Computed values

diamond-cubic germanium (space group Fd-3m); GGA-PBEsol; a-axis lattice constant 5.687 Å; mass density 5.247 g/cm^3; average nearest-neighbor distance 2.462 Å [experiment: a = 5.657 Å (300 K), density = 5.32 g/cm³ (diamond, 298 K)]
LaFe3Pb2 (space group P6/mmm), at 3 GPa; GGA-PBEsol; a-axis lattice constant 5.596 Å; cell parameter along the c axis 4.246 Å; mass density 10.40 g/cm^3; average nearest-neighbor distance 2.761 Å; average distance from the Fe site to its 8 nearest neighbors 2.733 Å
CaGa2S4 (calcium thiogallate) (space group Cccm), uniaxial [100] strain of -1.5%; GGA-PBEsol; a-axis lattice constant 5.880 Å; lattice parameter b 10.02 Å; cell parameter along the c axis 10.07 Å; mass density 3.448 g/cm^3; average nearest-neighbor distance 2.361 Å; shortest bond length from Ca to its first coordination sphere 2.950 Å
Hf3Zr3Al6C10 (space group P3m1); r²SCAN; a-axis lattice constant 3.331 Å; cell parameter along the c axis 27.48 Å; mass density 6.862 g/cm^3; average nearest-neighbor distance 2.135 Å; shortest bond length from Zr to its first coordination sphere 2.300 Å; d_max from Zr to its first coordination shell 2.497 Å